First-principles data

free-standing (101) slab of polar orthorhombic (Pca21) HfO2 with 8 cation layers, c as the polar axis, biaxial strain of -3%, OH⁻/H⁺ adsorbed on the positive/negative polar surfaces, 1 each per 34 Å²
functional: r2SCAN+rVV10
remark: not checked against measurements
spacing between cation layers 7 and 8 (counted from the polarization's positive face): 1.694 Å

free-standing (101) slab of polar orthorhombic (Pca21) Hf0.5Zr0.5O2 with 8 cation layers, 1 OH⁻ attached to the positive polar surface and 1 H⁺ to the negative one per 74 Å², 1×2 in-plane supercell, polar c axis, Hf planes alternating with Zr planes
functional: r2SCAN+rVV10
remark: not checked against measurements
spacing between cation layers 7 and 8 (counted from the polarization's positive face): 1.628 Å